{"compound": "ZnO–MgZnO (Mg fraction 0.25) heterointerface (substrate: ZnO(0001))", "method": "HSE06 + SOC", "remark": "this method failed a lab check: barrier for holes", "ΔE_v (ZnO relative to Mg₀.₂₅Zn₀.₇₅O) [eV]": 0.230}
{"compound": "I-42m Zr3GeO8(103) on Im-3m Fe(110)", "method": "r2SCAN+rVV10", "remark": "this method missed its lab check", "out-of-plane electronic dielectric constant of the film": 4.69}